First-principles data

Mn1 Ti1 W2(110) surface [No. 216], 6.5-Å-thick slab by PBEsol+SOC => work function 4.76 eV
Cd2 Hg1 Te3(100) surface [No. 31], 4.6-Å-thick slab by r2SCAN+rVV10 => ionization potential 5.44 eV
actinium oxybromide (AcOBr) [No. 129], (100) surface plane, 10.7-Å-thick slab by MACE-MPA-0 (machine-learned potential) => surface energy 0.61 J/m²
indium vanadate-V, Ga on the vanadium site (Ga_V), sublattice concentration 1/4 by r2SCAN-L => theoretical gap between filled and empty levels 0.134 eV
ordered ZnS0.75Se0.25 [No. 8] by B1WC => onset of strong absorption (10 per μm) 4.173 eV, reflectance at 589 nm 18.80 %, refractive index at 589 nm 2.531, extinction coefficient at 589 nm 0.000, refractive index at 193 nm 3.422, extinction coefficient at 193 nm 1.205
O4 Pt1 Sn1(010) surface [No. 65], 9.9-Å-thick slab by optB88-vdW (remark: doubtful: it includes the strain energy of another functional's geometry) => surface energy 1.19 J/m²
Bi4 Ge1 Te7 [No. 164], Pt on the Bi site (Pt_Bi) (site 2 of 2), sublattice concentration 1/12 by r2SCAN+rVV10 => lattice constant a 4.330 Å, lattice constant c 24.22 Å, mean distance from the doped site to its 6 nearest neighbours 2.772 Å, change in volume per atom -2.138 %
Br4 I2 Rb2 Ti1(010) surface [No. 12], 15.0-Å-thick slab by GGA-PBEsol => surface energy 0.08 J/m²
ZrCrB [P4/nmm], (001) surface, 6.7 Å film by SevenNet-0 (machine-learned potential) => surface energy 1.32 J/m²
ordered In0.25Ga0.5Al0.25As [No. 6], neutral Al vacancy (V_Al), 32-atom supercell, referenced to the pure elements by DFT-LDA (remark: doubtful: it includes the strain energy of another functional's geometry) => formation energy 3.67 eV
Ag1 Ba2 Ir1 N1 [No. 123], neutral Ba vacancy (V_Ba), 30-atom supercell, referenced to the pure elements by r2SCAN+SOC (remark: doubtful: it includes the strain energy of another functional's geometry) => formation energy 2.52 eV
F2 O3 Te2 [No. 2], sheet, N = 2 layers by rVV10 => ionization potential 7.50 eV
In2 Sc3 Te6 [No. 12], Bi on the In site (Bi_In), sublattice concentration 1/6 by r2SCAN meta-GGA => density of states within about 0.4 eV of the Fermi level 0.140 states/eV per atom
h-tungsten trioxide [No. 191], Mn on the W site (Mn_W), 11.1% Mn doping by r2SCAN meta-GGA => net spin moment of the cell 5 μB, largest spin moment on one atom 2.432 μB
ordered Mg0.375Cd0.625S0.75Se0.25 [No. 8], neutral native Mg interstitial (Mg_i), 32 atoms per supercell by GGA-PBEsol => theoretical widest gap near the Fermi level 0.842 eV, theoretical gap between filled and empty levels 0.842 eV
In7GaS8 [Cm] by PET-OMat-S+D3(BJ) (machine-learned potential) => volume 25.4 Å³ per atom
Al3 As1 N2 [No. 156] by DFT-LDA => density of states within about 0.4 eV of the Fermi level 0.124 states/eV per atom
A-type yttrium oxide [No. 164] by optB86b-vdW => theoretical smallest direct gap 4.598 eV [expt.: Y2O3 (cubic, Ia-3): band gap = 5.6 eV]
C1 P1 Sc3 [No. 63] by PET-OMAD-S (machine-learned potential) => bulk modulus 106 GPa
Ge2 Mg2 Sr1 Zn2 [No. 166] by GGA-PBEsol => density of states within about 0.4 eV of the Fermi level 0.240 states/eV per atom
Pt1 S1 Sb1 [No. 198] by TM => density of states within about 0.4 eV of the Fermi level 0.422 states/eV per atom
HfZrSSe3 [Cm] by GLLB-SC (remark: doubtful) => mean electron effective mass 0.52 electron masses
As1 C1 Ti2(11-20) surface [No. 166], 7.9-Å-thick slab by GGA-PBEsol => density of states within about 0.2 eV of the Fermi level 0.409 states/eV per atom
C1 S3 Y4(100) surface [No. 139], 10.8-Å-thick slab by GGA-PBEsol => work function 2.50 eV